Task: estimate the r2SCAN result for interstitial H in amorphous In-Si oxide (In:Si = 5:1) (charge -1, with H bonded to In at 1.84 Å, In at 1.85 Å, and 2.53 Å from the nearest O) (remark: a learned potential made the glass; this method's wavenumbers just missed their lab check).
Answer: largest harmonic wavenumber of the hydrogen vibrations 1686 cm-1 and q_Bader(H) -0.44 e